Q: What does r2SCAN+rVV10 give for Sb2SiS5 (#14)?
A: The calculated Eg is 1.79 eV.